Crystal & Symmetry & System & Theory & Result \\
\hline
Mg$_3$Ni$_2$Ti & Fd-3m & (111) facet & learned potential, on a structure that it relaxed and DFT didn't & adsorption energy of Cl by a learned potential, on a structure that it relaxed and DFT didn't -3.00 eV; adsorption energy of OH by a learned potential, on a structure that it relaxed and DFT didn't -2.49 eV; adsorption energy of Cl less that of OH by a learned potential, on a structure that it relaxed and DFT didn't -0.51 eV \\
Ta3Cr3C & Fd-3m & (111) surface & learned potential, on a structure that it relaxed and DFT didn't & adsorption energy of Cl by a learned potential, on a structure that it relaxed and DFT didn't -2.76 eV; adsorption energy of OH by a learned potential, on a structure that it relaxed and DFT didn't -2.20 eV; adsorption energy of Cl less that of OH by a learned potential, on a structure that it relaxed and DFT didn't -0.56 eV \\
Hf2Te & P4/nmm & (001) surface, slab: large & learned potential, on a structure that it relaxed and DFT didn't & adsorption energy of Cl by a learned potential, on a structure that it relaxed and DFT didn't -0.72 eV \\